Computed values

The reaction Ge-H* + SiH3Cl → Ge-SiH2Cl* + H2 on Ge(100)-(2×1):H with one H per dimer atom (1.28 nm² supercell, gas pressure 10 Pa) was studied in transition-state theory on optB88-vdW//r2SCAN+rVV10 (remark: r2SCAN+rVV10 missed its lab check on sticking probabilities; with estimated vibrations), where its log10 of the surface reaction rate constant relative to the adsorbed state, k in s⁻¹, T = 250 °C equals -6.0. the (21-32) twin boundary in hcp Hf was studied in PBEsol + spin-orbit coupling + Landauer transport (remark: the same calculation in r2SCAN missed its lab check; the boundary changed form in its last relaxation), where its specific resistance equals 2.34 fΩ m², its electron reflection coefficient R (mean) equals 54.7 % and its area-normalized Landauer conductance equals 0.2336 ×10¹⁵ S/m². An N atom (bonded to 2 C and Zr, and to Si of the surface) of intact adsorbed ZrCp(NMe2)3 on amorphous Si3N4 with 4.3 NH2 and 4.3 NH per nm² (coverage 0.86 per nm²) was studied in PBEsol ΔSCF on r2SCAN+rVV10 geometries (remark: not checked against measurements; one small patch, and a learned potential made the glass; the surface is metastable, as it has a lower form; partly dissociated, with a bond stretched by over 18%; a bond of the surface opens), where its N 1s BE shift vs. N bonded to 2 C and Zr in ZrCp(NMe2)3(g) equals 0.41 eV. The reaction [C4H10O3P]H* + MoO2Cl2 → [C4H10O3P]MoO2Cl* + HCl at a full inhibitor layer of butylphosphonic acid (bound by BuPO3H2 + OH* → PC4H10O3* + H2O; 4.5 per nm²) on hydroxylated m-ZrO2(-111) with 4.5 bridging OH/nm² (1.33 nm² supercell, gas pressure 10 Pa) was studied in transition-state theory on optB88-vdW//r2SCAN+rVV10 (remark: not checked against measurements; a chelated product may be lower; the reference layer relaxed to a lower form; the separated products may be too high; with estimated vibrations), where its −kB d ln k_des/d(1/T) of the gaseous product at 400 °C equals 0.51 eV and its log10 of the desorption rate constant of the gaseous product in s⁻¹ at 400 °C equals 11.2.